Calculated properties

At the r²SCAN+rVV10 level, InGeSe₃ (P-31m, no. 162) shows a stiffness coefficient c11 of 104 GPa, a stiffness coefficient c12 of 33.0 GPa, a stiffness coefficient c13 of 10.0 GPa, a stiffness coefficient c33 of 32.0 GPa, a stiffness coefficient c44 of 7.6 GPa and a stiffness coefficient c15 of 2.3 GPa.